Calculated properties

one-shot HSE06 on r2SCAN+rVV10 orbitals and geometries predicts that a slab model of the orthorhombic Pca21 HfO2 (111) surface (free-standing, 4 cation layers) (polar axis [001], coverage of 4 H2O per 45 Å² on each face, with 1 H⁺ per 45 Å² shifted from the positive face to the negative face) (remark: not checked against measurements) has a surface energy γ (mean of both faces, relative to the crystal and free H2O at 0 K) of -0.2 J m⁻², a relative energy (references: bulk monoclinic P21/c and free H2O, 0 K) of 3.1 meV per cation, a ΔE_bulk of the parent phase relative to the m-phase (P21/c) of 71.9 meV per cation and a reaction energy per cell of the bare film taking up H2O (negative when exothermic) of -8.528 eV.